First-principles data

Q: What does PBEsol give for the (101) surface of CuSO$_{4}$ (P-42c, tetragonal) (11.8 Å thick film) (remark: doubtful)?
A: The spin polarization ratio near the Fermi energy is 3.63 %.

Task: estimate the r²SCAN result for Au$_\text{Pd}$ in ScPdNi$_{2}$ (P4/mmm, tetragonal) (substitution level 1/8) (remark: doubtful: the average over energy may be far from the value at the Fermi level itself, and can even change the other way).
Answer: spin polarization ratio near the Fermi energy -55.20 %